a t-Hf0.5Zr0.5O2 (101) slab in vacuum (P42/nmc, 5 cation layers) (uncapped, 2×1 surface supercell, Hf and Zr each occupying every other cation plane, face indexed on a 3.6 × 3.6 × 5.2 Å lattice) was studied in r²SCAN+rVV10 (remark: not checked against measurements), where its average net cation charge from Bader analysis in cation layer 1 from the surface, mean of both surfaces equals 2.67 e, its average net cation charge from Bader analysis in cation layer 2 from the surface, mean of both surfaces equals 2.69 e and its average net cation charge from Bader analysis in cation layer 3 from the surface, mean of both surfaces equals 2.69 e.
Within ωB97M-V//ωB97X-D3(BJ), the gas-phase dissociation IrCp(CO)(NMe3)⁻ (in loosely held pieces) → Ir(CO)(NMe3) + Cp⁻ (remark: not checked against measurements) is found to have a fragmentation energy at 0 K of 1.34 eV.
the surface dissociation step CH3OH* + * → CH3O* + H* on Ni/Si-terminated NiSi(111) was studied in optB88-vdW//rev-vdW-DF2 (remark: not checked against measurements), where its Δ_rE for separately adsorbed species equals -1.41 eV.
Within r²SCAN+rVV10, HfO2:Mg (Pca2₁, 3.12% cation-site substitution, 1.56% of O sites vacant for charge balance) ((111) film, +1% biaxial strain, Hf31MgO63 SQS cell, homogeneous polarization switching via the tetragonal phase) (remark: the tetragonal structure is distorted) is found to have an average anion displacement relative to the cations of 0.524 angstrom and an average dynamical charge per anion along the switching path of -1.94 e.